Compound, Symmetry, Case, Functional, Remark, Result
Ba2YZrO6 (barium yttrium zirconium oxide), C2/m, "(001) biaxial strain, ε = -2.4%", r2SCAN, -, density of states within about 0.2 eV of the Fermi energy 0.994 states/eV per atom; energy difference ΔE with respect to the unstrained lattice 11.02 meV/atom; mean in-plane stress (negative in compression) -4.716 GPa
Sn3SSe3Te2, P3m1, keeping the Zr3SSe3Te2 lattice, HSE06+D3(BJ), -, density of states within about 0.2 eV of the Fermi energy 0.170 states/eV per atom
intermetallic V3Zn, Cmmm, -, LDA, -, density of states within about 0.2 eV of the Fermi energy 0.962 states/eV per atom; average Fermi velocity 3.290 10⁵ m/s
intermetallic V2Pd5Rh, I4/mmm, -, r2SCAN, doubtful, density of states within about 0.2 eV of the Fermi energy 0.857 states/eV per atom; spin polarization ratio near the Fermi energy 62.25 %; largest single-site spin moment (m_max) 1.505 μ_B
NiInGe (nickel indium germanide), F-43m, -, optPBE-vdW, -, density of states within about 0.2 eV of the Fermi energy 0.390 states/eV per atom; average Fermi velocity 8.341 10⁵ m/s; VRH shear modulus G 26.12 GPa; E_VRH 70.96 GPa; single-crystal elastic constant C11 131.2 GPa; single-crystal elastic constant C12 59.61 GPa
Zr2CoSi2 (zirconium cobalt silicide), C2/m, uniaxial [010] strain of -0.8%, LDA, -, density of states within about 0.2 eV of the Fermi energy 0.723 states/eV per atom
dhcp Pd, -, uniaxial [11-20] strain of -1.6%, vdW-DF-cx, -, density of states within about 0.2 eV of the Fermi energy 2.112 states/eV per atom; average Fermi velocity 2.438 10⁵ m/s; energy difference ΔE with respect to the unstrained lattice 1.865 meV/atom; uniaxial normal stress (compression negative) -2.823 GPa
AuRhTe2 (gold rhodium telluride), R-3m, -, r2SCAN, -, density of states within about 0.2 eV of the Fermi energy 0.140 states/eV per atom; VRH shear modulus G 20.56 GPa; E_VRH 56.65 GPa; single-crystal elastic constant C11 98.08 GPa; single-crystal elastic constant C12 45.10 GPa; single-crystal elastic constant C13 59.02 GPa
MoAlGe (molybdenum aluminum germanide), P3_212, keeping the MoSiGe lattice, LDA, -, density of states within about 0.2 eV of the Fermi energy 0.584 states/eV per atom
GaSbOS2, P4/nmm, -, rMS-RPBEl, -, density of states within about 0.2 eV of the Fermi energy 0.162 states/eV per atom
phi-In2Ag, I4/mcm, -, HISS, -, density of states within about 0.2 eV of the Fermi energy 0.308 states/eV per atom
1T-TiTe2, -, +1.5% [1-100]/[11-20] shear strain, HSE06+D3(BJ), -, density of states within about 0.2 eV of the Fermi energy 0.319 states/eV per atom; average Fermi velocity 5.426 10⁵ m/s; energy difference ΔE with respect to the unstrained lattice 0.749 meV/atom; τ 0.630 GPa